Simulation summary

With r²SCAN+SOC, we obtain for Mn2Ge (P63/mmc) a calculated E_gap of 0.00 eV.
With GGA-PBEsol, we obtain for NbNiCuAl (F-43m) a calculated E_gap of 0.00 eV.
Calculations on the (100) surface plane of BaAg2SnS2Se2 (C2) (film 4.1 angstroms in thickness) with HSE yield a calculated E_gap of 2.82 eV.
Calculations on a sheet of InGa3Se4 (Cm) (2 layers) with HSE06+D3 yield a calculated E_gap of 2.23 eV.
In experiments on bulk HgBr2 (Cmc21), the band gap is 3.5 eV (end member of Hg(Br,I)2 series). With mBEEF, we obtain for a 2D sheet of HgBr2 (P-3m1) (N = 4 layers) a calculated E_gap of 2.23 eV.
In experiments on ZnSiP2 (I-42d), the band gap is 2.13 eV (chalcopyrite, 300 K, pseudodirect, undoped). Calculations on chalcopyrite ZnSiP2 (I-42d) with PBEsol+D3+SOC yield a calculated E_gap of 1.20 eV.
With r²SCAN, we obtain for the (001) surface plane of MgTi4O8 (F-43m) (film 8.4 angstroms in thickness) a calculated E_gap of 0.00 eV.
Calculations on the (100) surface plane of TiTaMo4 (Cmmm) (film 8.9 angstroms in thickness) with v2-sregTM yield a calculated E_gap of 0.00 eV.
With HSEsol, we obtain for a (101) thin film of Pd4Si (thickness ≈ 9 Å, Ag substituted for the outermost Pd) a calculated E_gap of 0.00 eV.
Calculations on the (001) surface plane of NaHF2 (Pnnm) (film 5.2 angstroms in thickness) with HSE yield a calculated E_gap of 8.35 eV.
Calculations on the (0001) surface plane of VMo6 (R-3m) (film 6.3 angstroms in thickness) with HSE yield a calculated E_gap of 0.00 eV.
Calculations on Y4In3GaAl8 (I4/mmm) with HSEsol yield a calculated E_gap of 0.00 eV.